isolated Br⁰–Rb⁰ atom pair, lowest electronic state found, relative to the separate atoms
functional: scalar-relativistic PBE0
remark: not checked against measurements
pair interaction energy at an interatomic distance of 0.7 Å: 650.4 eV
pair interaction energy at an interatomic distance of 0.8 Å: 401.8 eV
pair interaction energy at an interatomic distance of 0.9 Å: 262.6 eV
pair interaction energy at an interatomic distance of 1 Å: 176.9 eV
pair interaction energy at an interatomic distance of 1.1 Å: 120.6 eV
pair interaction energy at an interatomic distance of 1.2 Å: 82.71 eV

isolated Cl⁰–La⁰ atom pair, lowest electronic state found, relative to the separate atoms
functional: scalar-relativistic ωB97M-V
remark: not checked against measurements
pair interaction energy at an interatomic distance of 2 Å: -2.320 eV
pair interaction energy at an interatomic distance of 2.2 Å: -4.487 eV

isolated Na⁰–Pd⁰ atom pair, lowest electronic state found, relative to the separate atoms
functional: scalar-relativistic CCSD(T)
remark: not checked against measurements; less sure, as one determinant describes the pair poorly
pair interaction energy at an interatomic distance of 0.7 Å: 331.5 eV

isolated I⁰–Lu⁰ atom pair, lowest electronic state found, relative to the separate atoms
functional: scalar-relativistic r²SCAN
remark: not checked against measurements
pair interaction energy at an interatomic distance of 0.4 Å: 8216.6 eV
pair interaction energy at an interatomic distance of 0.45 Å: 5646.1 eV
pair interaction energy at an interatomic distance of 0.5 Å: 4005.4 eV
pair interaction energy at an interatomic distance of 0.6 Å: 2170.7 eV
pair interaction energy at an interatomic distance of 0.7 Å: 1237.5 eV
pair interaction energy at an interatomic distance of 0.8 Å: 729.6 eV

an isolated pair of neutral Cl and Hf atoms, lowest electronic state found, relative to the separate atoms
functional: scalar-relativistic PBE0
remark: not checked against measurements
pair interaction energy at an interatomic distance of 0.7 Å: 533.6 eV
pair interaction energy at an interatomic distance of 0.8 Å: 328.1 eV
pair interaction energy at an interatomic distance of 0.9 Å: 204.6 eV

isolated P⁰–La⁰ atom pair, lowest electronic state found, relative to the separate atoms
functional: scalar-relativistic Hartree-Fock
remark: not checked against measurements
pair interaction energy at an interatomic distance of 1.2 Å: 77.35 eV
pair interaction energy at an interatomic distance of 1.3 Å: 52.01 eV
pair interaction energy at an interatomic distance of 1.4 Å: 34.71 eV
pair interaction energy at an interatomic distance of 1.5 Å: 22.94 eV
pair interaction energy at an interatomic distance of 1.6 Å: 14.72 eV
pair interaction energy at an interatomic distance of 1.8 Å: 5.501 eV

isolated O⁰–Au⁰ atom pair, lowest electronic state found, relative to the separate atoms
functional: scalar-relativistic MP2
remark: not checked against measurements
pair interaction energy at an interatomic distance of 1.1 Å: 34.98 eV
pair interaction energy at an interatomic distance of 1.2 Å: 19.18 eV
pair interaction energy at an interatomic distance of 1.3 Å: 9.559 eV
pair interaction energy at an interatomic distance of 1.4 Å: 3.939 eV
pair interaction energy at an interatomic distance of 1.5 Å: 0.894 eV
pair interaction energy at an interatomic distance of 1.6 Å: -0.681 eV

isolated N⁰–Lu⁰ atom pair, lowest electronic state found, relative to the separate atoms
functional: scalar-relativistic ωB97M-V
remark: not checked against measurements
pair interaction energy at an interatomic distance of 0.2 Å: 7934.8 eV
pair interaction energy at an interatomic distance of 0.25 Å: 4821.5 eV
pair interaction energy at an interatomic distance of 0.3 Å: 3133.9 eV
pair interaction energy at an interatomic distance of 0.35 Å: 2106.0 eV
pair interaction energy at an interatomic distance of 0.4 Å: 1449.3 eV
pair interaction energy at an interatomic distance of 0.45 Å: 1024.1 eV

isolated Mg⁰–Mo⁰ atom pair, lowest electronic state found, relative to the separate atoms
functional: scalar-relativistic MP2
remark: not checked against measurements
pair interaction energy at an interatomic distance of 2.4 Å: 0.196 eV
pair interaction energy at an interatomic distance of 2.6 Å: -0.179 eV
pair interaction energy at an interatomic distance of 2.8 Å: -0.314 eV

isolated Rh⁰–Re⁰ atom pair, lowest electronic state found, relative to the separate atoms
functional: scalar-relativistic r²SCAN
remark: not checked against measurements; lacks spin-orbit coupling, which matters here
pair interaction energy at an interatomic distance of 1.1 Å: 139.9 eV
pair interaction energy at an interatomic distance of 1.2 Å: 83.65 eV
pair interaction energy at an interatomic distance of 1.3 Å: 49.00 eV
pair interaction energy at an interatomic distance of 1.4 Å: 27.75 eV
pair interaction energy at an interatomic distance of 1.5 Å: 14.84 eV
pair interaction energy at an interatomic distance of 1.6 Å: 7.120 eV

isolated Ga⁰–As⁰ atom pair, lowest electronic state found, relative to the separate atoms
functional: scalar-relativistic ωB97M-V
remark: not checked against measurements
pair interaction energy at an interatomic distance of 0.25 Å: 10396.6 eV
pair interaction energy at an interatomic distance of 0.3 Å: 6847.4 eV
pair interaction energy at an interatomic distance of 0.35 Å: 4513.1 eV
pair interaction energy at an interatomic distance of 0.4 Å: 3100.9 eV
pair interaction energy at an interatomic distance of 0.45 Å: 2223.4 eV
pair interaction energy at an interatomic distance of 0.5 Å: 1623.2 eV

isolated Na⁰–Cd⁰ atom pair, lowest electronic state found, relative to the separate atoms
functional: scalar-relativistic Hartree-Fock
remark: not checked against measurements
pair interaction energy at an interatomic distance of 1.1 Å: 63.51 eV
pair interaction energy at an interatomic distance of 1.2 Å: 41.35 eV
pair interaction energy at an interatomic distance of 1.3 Å: 27.48 eV
pair interaction energy at an interatomic distance of 1.4 Å: 18.77 eV
pair interaction energy at an interatomic distance of 1.5 Å: 13.19 eV
pair interaction energy at an interatomic distance of 1.6 Å: 9.492 eV

isolated O⁰–P⁰ atom pair, lowest electronic state found, relative to the separate atoms
functional: scalar-relativistic MP2
remark: not checked against measurements
pair interaction energy at an interatomic distance of 0.35 Å: 826.9 eV
pair interaction energy at an interatomic distance of 0.4 Å: 585.2 eV
pair interaction energy at an interatomic distance of 0.45 Å: 427.5 eV
pair interaction energy at an interatomic distance of 0.5 Å: 321.8 eV
pair interaction energy at an interatomic distance of 0.6 Å: 197.0 eV
pair interaction energy at an interatomic distance of 0.7 Å: 122.9 eV

isolated N⁰–Ga⁰ atom pair, lowest electronic state found, relative to the separate atoms
functional: scalar-relativistic PBE0
remark: not checked against measurements
pair interaction energy at an interatomic distance of 0.125 Å: 10347.6 eV
pair interaction energy at an interatomic distance of 0.15 Å: 7453.9 eV
pair interaction energy at an interatomic distance of 0.2 Å: 4224.7 eV
pair interaction energy at an interatomic distance of 0.25 Å: 2637.4 eV
pair interaction energy at an interatomic distance of 0.3 Å: 1776.3 eV
pair interaction energy at an interatomic distance of 0.35 Å: 1242.0 eV

an isolated pair of neutral Ca and Tl atoms, lowest electronic state found, relative to the separate atoms
functional: scalar-relativistic CCSD(T)
remark: not checked against measurements
pair interaction energy at an interatomic distance of 0.9 Å: 281.5 eV

an isolated pair of neutral Cr and W atoms, lowest electronic state found, relative to the separate atoms
functional: scalar-relativistic Hartree-Fock
remark: not checked against measurements
pair interaction energy at an interatomic distance of 0.3 Å: 9829.5 eV
pair interaction energy at an interatomic distance of 0.35 Å: 6544.7 eV
pair interaction energy at an interatomic distance of 0.4 Å: 4446.8 eV
pair interaction energy at an interatomic distance of 0.45 Å: 3095.2 eV
pair interaction energy at an interatomic distance of 0.5 Å: 2213.2 eV
pair interaction energy at an interatomic distance of 0.6 Å: 1200.9 eV

an isolated pair of neutral Ru and Hg atoms, lowest electronic state found, relative to the separate atoms
functional: scalar-relativistic CCSD(T)
remark: not checked against measurements
pair interaction energy at an interatomic distance of 2.6 Å: -0.131 eV

an isolated pair of neutral Y and Te atoms, lowest electronic state found, relative to the separate atoms
functional: scalar-relativistic Hartree-Fock
remark: not checked against measurements
pair interaction energy at an interatomic distance of 1.4 Å: 59.39 eV
pair interaction energy at an interatomic distance of 1.5 Å: 42.14 eV
pair interaction energy at an interatomic distance of 1.6 Å: 29.57 eV
pair interaction energy at an interatomic distance of 1.8 Å: 13.66 eV
pair interaction energy at an interatomic distance of 2 Å: 4.869 eV
pair interaction energy at an interatomic distance of 2.2 Å: 0.367 eV

an isolated pair of neutral Al and Cl atoms, lowest electronic state found, relative to the separate atoms
functional: scalar-relativistic ωB97M-V
remark: not checked against measurements
pair interaction energy at an interatomic distance of 0.4 Å: 1081.8 eV
pair interaction energy at an interatomic distance of 0.45 Å: 798.9 eV
pair interaction energy at an interatomic distance of 0.5 Å: 588.7 eV
pair interaction energy at an interatomic distance of 0.6 Å: 336.8 eV
pair interaction energy at an interatomic distance of 0.7 Å: 206.7 eV
pair interaction energy at an interatomic distance of 0.8 Å: 134.5 eV

isolated O⁰–Zr⁰ atom pair, lowest electronic state found, relative to the separate atoms
functional: scalar-relativistic MP2
remark: not checked against measurements
pair interaction energy at an interatomic distance of 0.3 Å: 2584.5 eV
pair interaction energy at an interatomic distance of 0.35 Å: 1757.0 eV
pair interaction energy at an interatomic distance of 0.4 Å: 1236.3 eV
pair interaction energy at an interatomic distance of 0.45 Å: 897.7 eV
pair interaction energy at an interatomic distance of 0.5 Å: 668.4 eV
pair interaction energy at an interatomic distance of 0.6 Å: 383.5 eV

isolated Tc⁰–Sb⁰ atom pair, lowest electronic state found, relative to the separate atoms
functional: scalar-relativistic LDA
remark: not checked against measurements
pair interaction energy at an interatomic distance of 1.4 Å: 43.87 eV
pair interaction energy at an interatomic distance of 1.5 Å: 27.85 eV
pair interaction energy at an interatomic distance of 1.6 Å: 16.61 eV
pair interaction energy at an interatomic distance of 1.8 Å: 3.823 eV
pair interaction energy at an interatomic distance of 2 Å: -1.596 eV
pair interaction energy at an interatomic distance of 2.2 Å: -3.433 eV

isolated Mg⁰–Y⁰ atom pair, lowest electronic state found, relative to the separate atoms
functional: scalar-relativistic PBE0
remark: not checked against measurements
pair interaction energy at an interatomic distance of 1.1 Å: 68.77 eV
pair interaction energy at an interatomic distance of 1.2 Å: 48.00 eV
pair interaction energy at an interatomic distance of 1.3 Å: 33.42 eV
pair interaction energy at an interatomic distance of 1.4 Å: 23.49 eV
pair interaction energy at an interatomic distance of 1.5 Å: 16.78 eV
pair interaction energy at an interatomic distance of 1.6 Å: 12.12 eV

an isolated pair of neutral H and Rb atoms, lowest electronic state found, relative to the separate atoms
functional: scalar-relativistic ωB97M-V
remark: not checked against measurements
pair interaction energy at an interatomic distance of 2 Å: -1.609 eV

isolated Ne⁰–Nb⁰ atom pair, lowest electronic state found, relative to the separate atoms
functional: scalar-relativistic CCSD(T)
remark: not checked against measurements
pair interaction energy at an interatomic distance of 1.3 Å: 19.93 eV
pair interaction energy at an interatomic distance of 1.4 Å: 12.93 eV
pair interaction energy at an interatomic distance of 1.5 Å: 8.369 eV
pair interaction energy at an interatomic distance of 1.6 Å: 5.457 eV
pair interaction energy at an interatomic distance of 1.8 Å: 2.146 eV
pair interaction energy at an interatomic distance of 2 Å: 0.833 eV